DFT results

PBEsol, harmonic run on ThV2O7 (R-3m) finished: lowest optical phonon at Γ (negative if imaginary) by PBEsol = 36 cm⁻¹, highest phonon at Γ without the LO shift by PBEsol = 971 cm⁻¹, lowest phonon among the waves that double the cell (negative if imaginary) by PBEsol = 12 cm⁻¹, most imaginary phonon (negative, or 0 if there is none) by PBEsol = 0 cm⁻¹, top of the phonon spectrum by PBEsol = 997 cm⁻¹, mean phonon frequency by PBEsol = 360 cm⁻¹
PBEsol, harmonic run on sodium tantalum oxide (R-3) finished: lowest optical phonon at Γ (negative if imaginary) by PBEsol = 112 cm⁻¹, highest phonon at Γ without the LO shift by PBEsol = 780 cm⁻¹, lowest phonon among the waves that double the cell (negative if imaginary) by PBEsol = 45 cm⁻¹, most imaginary phonon (negative, or 0 if there is none) by PBEsol = 0 cm⁻¹, top of the phonon spectrum by PBEsol = 791 cm⁻¹, mean phonon frequency by PBEsol = 344 cm⁻¹
PBEsol, harmonic run on Ba2AuN (P63/mmc) finished: lowest optical phonon at Γ (negative if imaginary) by PBEsol = 34 cm⁻¹, highest phonon at Γ without the LO shift by PBEsol = 384 cm⁻¹, lowest phonon among the waves that double the cell (negative if imaginary) by PBEsol = 11 cm⁻¹, most imaginary phonon (negative, or 0 if there is none) by PBEsol = -11 cm⁻¹, top of the phonon spectrum by PBEsol = 384 cm⁻¹
PBEsol, harmonic run on PaAs2 (P4/nmm) finished: lowest optical phonon at Γ (negative if imaginary) by PBEsol = 68 cm⁻¹, highest phonon at Γ without the LO shift by PBEsol = 201 cm⁻¹, lowest phonon among the waves that double the cell (negative if imaginary) by PBEsol = 44 cm⁻¹, most imaginary phonon (negative, or 0 if there is none) by PBEsol = 0 cm⁻¹, top of the phonon spectrum by PBEsol = 204 cm⁻¹, mean phonon frequency by PBEsol = 140 cm⁻¹
PBEsol, harmonic run on NbBeB (P63/mmc) finished: lowest optical phonon at Γ (negative if imaginary) by PBEsol = 225 cm⁻¹, highest phonon at Γ without the LO shift by PBEsol = 831 cm⁻¹, lowest phonon among the waves that double the cell (negative if imaginary) by PBEsol = 154 cm⁻¹, most imaginary phonon (negative, or 0 if there is none) by PBEsol = 0 cm⁻¹, top of the phonon spectrum by PBEsol = 860 cm⁻¹, mean phonon frequency by PBEsol = 489 cm⁻¹
PBEsol, harmonic run on Mg16ZrAl12 (I-43m) finished: lowest optical phonon at Γ (negative if imaginary) by PBEsol = 90 cm⁻¹, highest phonon at Γ without the LO shift by PBEsol = 340 cm⁻¹, lowest phonon among the waves that double the cell (negative if imaginary) by PBEsol = 44 cm⁻¹, most imaginary phonon (negative, or 0 if there is none) by PBEsol = 0 cm⁻¹, top of the phonon spectrum by PBEsol = 340 cm⁻¹, mean phonon frequency by PBEsol = 197 cm⁻¹
PBEsol, harmonic run on RbCdSb (P63/mmc), element: Rb finished: lowest optical phonon at Γ (negative if imaginary) by PBEsol = 32 cm⁻¹, highest phonon at Γ without the LO shift by PBEsol = 164 cm⁻¹, lowest phonon among the waves that double the cell (negative if imaginary) by PBEsol = 21 cm⁻¹, most imaginary phonon (negative, or 0 if there is none) by PBEsol = 0 cm⁻¹, top of the phonon spectrum by PBEsol = 172 cm⁻¹, mean phonon frequency by PBEsol = 83 cm⁻¹
PBEsol, harmonic run on shandite-type Ni3Tl2S2, element: Ni finished: lowest optical phonon at Γ (negative if imaginary) by PBEsol = 57 cm⁻¹, highest phonon at Γ without the LO shift by PBEsol = 394 cm⁻¹, lowest phonon among the waves that double the cell (negative if imaginary) by PBEsol = 42 cm⁻¹, most imaginary phonon (negative, or 0 if there is none) by PBEsol = 0 cm⁻¹, top of the phonon spectrum by PBEsol = 403 cm⁻¹, mean phonon frequency by PBEsol = 177 cm⁻¹
PBEsol, harmonic run on BiZnO2I (P4mm) finished: lowest optical phonon at Γ (negative if imaginary) by PBEsol = 62 cm⁻¹, highest phonon at Γ without the LO shift by PBEsol = 454 cm⁻¹, lowest phonon among the waves that double the cell (negative if imaginary) by PBEsol = 20 cm⁻¹, most imaginary phonon (negative, or 0 if there is none) by PBEsol = 0 cm⁻¹, top of the phonon spectrum by PBEsol = 522 cm⁻¹, mean phonon frequency by PBEsol = 216 cm⁻¹
PBEsol, harmonic run on ThTiGeO6 (Cm), element: Th finished: lowest optical phonon at Γ (negative if imaginary) by PBEsol = 118 cm⁻¹, highest phonon at Γ without the LO shift by PBEsol = 751 cm⁻¹, lowest phonon among the waves that double the cell (negative if imaginary) by PBEsol = 49 cm⁻¹, most imaginary phonon (negative, or 0 if there is none) by PBEsol = 0 cm⁻¹, top of the phonon spectrum by PBEsol = 763 cm⁻¹, mean phonon frequency by PBEsol = 364 cm⁻¹
PBEsol, harmonic run on Li2TiN2 (P-3m1) finished: lowest optical phonon at Γ (negative if imaginary) by PBEsol = 147 cm⁻¹, highest phonon at Γ without the LO shift by PBEsol = 687 cm⁻¹, lowest phonon among the waves that double the cell (negative if imaginary) by PBEsol = -117 cm⁻¹, most imaginary phonon (negative, or 0 if there is none) by PBEsol = -117 cm⁻¹, top of the phonon spectrum by PBEsol = 729 cm⁻¹
PBEsol, harmonic run on HfMnH7 (R3m) finished: lowest optical phonon at Γ (negative if imaginary) by PBEsol = -296 cm⁻¹, highest phonon at Γ without the LO shift by PBEsol = 1985 cm⁻¹, lowest phonon among the waves that double the cell (negative if imaginary) by PBEsol = -367 cm⁻¹, most imaginary phonon (negative, or 0 if there is none) by PBEsol = -367 cm⁻¹, top of the phonon spectrum by PBEsol = 1987 cm⁻¹
PBEsol, harmonic run on Ra2AcTaO6 (C2/m) finished: lowest optical phonon at Γ (negative if imaginary) by PBEsol = 56 cm⁻¹, highest phonon at Γ without the LO shift by PBEsol = 761 cm⁻¹, lowest phonon among the waves that double the cell (negative if imaginary) by PBEsol = 21 cm⁻¹, most imaginary phonon (negative, or 0 if there is none) by PBEsol = 0 cm⁻¹, top of the phonon spectrum by PBEsol = 762 cm⁻¹, mean phonon frequency by PBEsol = 243 cm⁻¹
harmonic phonons (PBEsol, with r²SCAN's Born charges) run on Ra4Ba2Au3As3 (P-3m1) finished: lowest optical phonon at Γ (negative if imaginary) by PBEsol = 31 cm⁻¹, highest phonon at Γ without the LO shift by PBEsol = 128 cm⁻¹, lowest phonon among the waves that double the cell (negative if imaginary) by PBEsol = 18 cm⁻¹, most imaginary phonon (negative, or 0 if there is none) by PBEsol = 0 cm⁻¹, top of the phonon spectrum by PBEsol = 143 cm⁻¹, mean phonon frequency by PBEsol = 69 cm⁻¹
PBEsol, harmonic run on filled skutterudite BaOs4Sb12, element: Ba finished: lowest optical phonon at Γ (negative if imaginary) by PBEsol = 64 cm⁻¹, highest phonon at Γ without the LO shift by PBEsol = 202 cm⁻¹, lowest phonon among the waves that double the cell (negative if imaginary) by PBEsol = 47 cm⁻¹, most imaginary phonon (negative, or 0 if there is none) by PBEsol = 0 cm⁻¹, top of the phonon spectrum by PBEsol = 214 cm⁻¹, mean phonon frequency by PBEsol = 131 cm⁻¹
PBEsol, harmonic run on CsPaO3 (Pm-3m) finished: lowest optical phonon at Γ (negative if imaginary) by PBEsol = 107 cm⁻¹, highest phonon at Γ without the LO shift by PBEsol = 346 cm⁻¹, lowest phonon among the waves that double the cell (negative if imaginary) by PBEsol = 76 cm⁻¹, most imaginary phonon (negative, or 0 if there is none) by PBEsol = 0 cm⁻¹, top of the phonon spectrum by PBEsol = 750 cm⁻¹, mean phonon frequency by PBEsol = 231 cm⁻¹
PBEsol, harmonic run on TcAl2 (Cmcm) finished: lowest optical phonon at Γ (negative if imaginary) by PBEsol = 154 cm⁻¹, highest phonon at Γ without the LO shift by PBEsol = 447 cm⁻¹, lowest phonon among the waves that double the cell (negative if imaginary) by PBEsol = -56 cm⁻¹, most imaginary phonon (negative, or 0 if there is none) by PBEsol = -56 cm⁻¹, top of the phonon spectrum by PBEsol = 471 cm⁻¹
PBEsol, harmonic run on MnNiP (P4/nmm), element: Ni finished: lowest optical phonon at Γ (negative if imaginary) by PBEsol = 153 cm⁻¹, highest phonon at Γ without the LO shift by PBEsol = 444 cm⁻¹, lowest phonon among the waves that double the cell (negative if imaginary) by PBEsol = 89 cm⁻¹, most imaginary phonon (negative, or 0 if there is none) by PBEsol = 0 cm⁻¹, top of the phonon spectrum by PBEsol = 446 cm⁻¹, mean phonon frequency by PBEsol = 253 cm⁻¹
PBEsol, harmonic run on CsSrRu4As4 (P4/mmm) finished: lowest optical phonon at Γ (negative if imaginary) by PBEsol = 45 cm⁻¹, highest phonon at Γ without the LO shift by PBEsol = 285 cm⁻¹, lowest phonon among the waves that double the cell (negative if imaginary) by PBEsol = 22 cm⁻¹, most imaginary phonon (negative, or 0 if there is none) by PBEsol = 0 cm⁻¹, top of the phonon spectrum by PBEsol = 293 cm⁻¹, mean phonon frequency by PBEsol = 170 cm⁻¹
PBEsol, harmonic run on Li7PH4 (I4/mmm) finished: lowest optical phonon at Γ (negative if imaginary) by PBEsol = 184 cm⁻¹, highest phonon at Γ without the LO shift by PBEsol = 1285 cm⁻¹, lowest phonon among the waves that double the cell (negative if imaginary) by PBEsol = 105 cm⁻¹, most imaginary phonon (negative, or 0 if there is none) by PBEsol = 0 cm⁻¹, top of the phonon spectrum by PBEsol = 1295 cm⁻¹, mean phonon frequency by PBEsol = 499 cm⁻¹
PBEsol, harmonic run on fergusonite yttrium niobate (C2/c) finished: lowest optical phonon at Γ (negative if imaginary) by PBEsol = 134 cm⁻¹, highest phonon at Γ without the LO shift by PBEsol = 799 cm⁻¹, lowest phonon among the waves that double the cell (negative if imaginary) by PBEsol = 81 cm⁻¹, most imaginary phonon (negative, or 0 if there is none) by PBEsol = 0 cm⁻¹, top of the phonon spectrum by PBEsol = 828 cm⁻¹, mean phonon frequency by PBEsol = 363 cm⁻¹; vs measured: highest zone-centre phonon = 832 cm⁻¹ (M fergusonite (monoclinic), Raman-active modes only, Raman spectroscopy)
PBEsol, harmonic run on Zr2TcH6 (I4/mmm) finished: lowest optical phonon at Γ (negative if imaginary) by PBEsol = 132 cm⁻¹, highest phonon at Γ without the LO shift by PBEsol = 1364 cm⁻¹, lowest phonon among the waves that double the cell (negative if imaginary) by PBEsol = 72 cm⁻¹, most imaginary phonon (negative, or 0 if there is none) by PBEsol = 0 cm⁻¹, top of the phonon spectrum by PBEsol = 1379 cm⁻¹, mean phonon frequency by PBEsol = 851 cm⁻¹
PBEsol, harmonic run on BaCa2Sb2 (P-3m1) finished: lowest optical phonon at Γ (negative if imaginary) by PBEsol = 72 cm⁻¹, highest phonon at Γ without the LO shift by PBEsol = 183 cm⁻¹, lowest phonon among the waves that double the cell (negative if imaginary) by PBEsol = 42 cm⁻¹, most imaginary phonon (negative, or 0 if there is none) by PBEsol = 0 cm⁻¹, top of the phonon spectrum by PBEsol = 208 cm⁻¹, mean phonon frequency by PBEsol = 114 cm⁻¹
PBEsol, harmonic run on PbCu2S2 (I4/mmm), element: Pb finished: lowest optical phonon at Γ (negative if imaginary) by PBEsol = -16 cm⁻¹, highest phonon at Γ without the LO shift by PBEsol = 292 cm⁻¹, lowest phonon among the waves that double the cell (negative if imaginary) by PBEsol = -16 cm⁻¹, top of the phonon spectrum by PBEsol = 292 cm⁻¹